Calculated properties

DFT-LDA predicts that Al6 As1 N5 (#157) has a mean electron effective mass of 0.28 electron masses. PET-OMat-S (machine-learned potential) predicts that Cr1 O8 Te1 Y2 (#65) has a bulk modulus of 148 GPa. GW (G₀W₀@r2SCAN) gives magnesium mercury zinc selenide (MgHg<sub>2</sub>Zn<sub>3</sub>Se<sub>6</sub>) (#25) a calculated band gap of 1.43 eV. DFT-LDA gives YGa5AlN7 (R3m) (on the lattice of YSc5AlN7) (remark: doubtful: the gap is so narrow that the bands may be crossed or inverted) a calculated smallest direct gap of 0.428 eV. HISS gives thallium copper selenide (TlCu<sub>3</sub>Se<sub>2</sub>) (#12) a calculated band gap of 0.98 eV. DFT (PBEsol) predicts that strontium manganese iridium arsenide (SrMnIrAs<sub>2</sub>) (#22) (uniaxial strain ∥ [001]: +0.8%) has a volume of 19.3 Å³ per atom. DFT-LDA predicts that S1 Se7 Sn3 V1 (#156) has a density of states within about 0.4 eV of the Fermi level of 0.326 states/eV per atom, a spin polarisation near the Fermi level of 52.87 % and a largest spin moment on one atom of 1.277 μB. MS1 gives C6 Co1 Cu3 N6 (#162) (constrained to the CoAg<sub>3</sub>C<sub>6</sub>N<sub>6</sub> lattice) (remark: doubtful) a hole mass (harmonic mean over directions) of 2.140 m_e.